With HSE06, we obtain for Y2Zr2S7 [#12] a theoretical Eg (direct) of 2.575 eV.